First-principles data

crystal	space group	system	measured	functional	remark	result
fcc VH2	-	-	-	PBE	-	electronic DOS in a window of about ±0.2 eV centered on the Fermi energy 0.480 states/eV per atom; avg. Fermi velocity vF 3.403 10⁵ m/s
In2PAs	P3m1	-	-	PET-OMat-S (machine-learned potential)	-	elastic constant C44 23.64 GPa; Poisson's ratio (Voigt–Reuss–Hill average) 0.274; Vickers hardness HV from an empirical formula 4.164 GPa; longitudinal sound velocity vl (polycrystalline) 4.221 km s⁻¹; S-wave velocity of the polycrystalline material 2.356 km s⁻¹; θD from elastic constants 257.1 K
monoclinic TiSnS2Se2	Pm	fixed ZrSnS2Se2 cell	-	rev-vdW-DF2	-	electronic DOS in a window of about ±0.2 eV centered on the Fermi energy 0.212 states/eV per atom
orthorhombic TaNbO5	Pmm2	-3% [001] uniaxial strain	-	HSE06@PBE	-	calculated band gap 3.6 eV
orthorhombic In2GaPAs2	Imm2	(100) in-plane biaxial strain of +1%	-	MACE-MPA-0 (machine-learned potential)	-	lowest Γ-point phonon frequency excluding acoustic modes (imaginary reported as negative) 57.48 cm-1
RuNi3Si4	Pm	-	-	CHGNet 0.3.0 (machine-learned potential)	-	atomic volume 13 Å3/atom
orthorhombic MoNb7N8	Pmmm	-	-	PBEsol	-	D_calc 8.553 g cm⁻³; ⟨dNN⟩ 2.176 Å; cell parameter a 3.093 Å; lattice parameter b 6.163 Å; lattice parameter c 8.743 Å; average of the 6 shortest interatomic distances from the Mo site 2.176 Å
hexagonal Fe5Si3	P6_3/mcm	(0001) in-plane biaxial strain of -2.4%	unstrained Fe5Si3 (D8_8 (Mn5Si3 type), P63/mcm): saturation moment per atom 0.606 μB (0 K)	r2SCAN	-	net magnetization 1.1 μB/atom
MoCr2CoB3	Cmcm	-	-	PBE	-	maximum atom-resolved spin moment 0.000 Bohr magnetons
orthorhombic Ag5PS4Cl2	Amm2	(010) in-plane biaxial strain of +1.6%	-	LDA	-	directionally averaged hole effective mass (harmonic mean) 1.335 m0
orthorhombic GeSi11	Pmm2	+3% [010] uniaxial strain	-	r2SCAN	without LO-TO splitting	highest optical phonon frequency at Γ 511 cm-1
monoclinic ordered Sc0.25Al0.25In0.5N	P2/m	(001) in-plane biaxial strain of -2%	-	PBE	-	lowest Γ-point phonon frequency excluding acoustic modes (imaginary reported as negative) 118.2 cm-1; average electronic part of the relative permittivity 8.615
orthorhombic SrPbTiSnO6	Pmm2	(001) in-plane biaxial strain of +3%	-	LDA	doubtful	conduction-band effective mass 0.73 m0
tetragonal PbCaTi2O6	P4/mmm	-	-	LDA	-	elastic constant C33 366.5 GPa; elastic constant C44 99.59 GPa; Poisson's ratio (Voigt–Reuss–Hill average) 0.273; longitudinal sound velocity vl (polycrystalline) 7.397 km s⁻¹; S-wave velocity of the polycrystalline material 4.136 km s⁻¹; θD from elastic constants 609.9 K
fluorite-type CoSi2	Fm-3m	ε_biax = +1.6% in the (110) plane, all other strains zero	-	LDA	-	lowest Γ-point phonon frequency excluding acoustic modes (imaginary reported as negative) 318.7 cm-1
Pt2HgV2O8	Fddd	-	-	PBE+U	-	atomic volume 14 Å3/atom